SiO$_{2}$(101) (α-cristobalite, 4.9 single silanols/nm²), band of the rock of CH3 bonded to C (the highest in wavenumber of 5 such; 3 modes per cell) at the reacting site after the step O-H* + Hf(OiPr)4 → O-Hf(OiPr)3* + iPrOH, 1.6 nm² per periodic cell | rev-vdW-DF2 (remark: not checked against measurements; the product may have lower forms) | absolute IR intensity A per cell (E-field perpendicular to the surface): 11 km/mol